Calculated properties

Within r2SCAN with HSE06 band edges, a V_{S} center in Hf1 S2 (space group Fd-3m) (in the growth that favours it most) (remark: further charges may be stable) is found to have a formation energy with Fermi level in mid gap of -0.14 eV.
a C1 N1 Ti2(10-11) slab (space group R-3m) (outermost layer N, subsurface Ti and, on the other side, outermost layer Ti, subsurface C) was studied in r²SCAN, where its mean surface energy equals 3.16 J/m² and its mean tensile surface stress averaged over directions equals -0.3 N/m.